Within HSE06, a neutral sodium vacancy defect in NaHF2 in I4/mcm (32-atom supercell) is found to have a calculated largest gap near EF of 9.025 eV, a calculated HOMO-LUMO energy gap ΔEHL of 0.000 eV, a total magnetization of the cell of 1 Bohr magnetons and a highest spin moment of any atom of 0.101 Bohr magnetons.

Within PBE0, a neutral sulfur vacancy defect (site 3 of 6) in WMo3S6Se2 in Cm (24-atom supercell) is found to have a calculated largest gap near EF of 1.265 eV and a calculated HOMO-LUMO energy gap ΔEHL of 1.265 eV.